alpha-TeO2 [P41212], Y on Te's site | r2SCAN meta-GGA | nearest-neighbor Y-O distance (charge state +1) 2.21 Å | off-centre displacement of the Y atom at charge +1 0.62 Å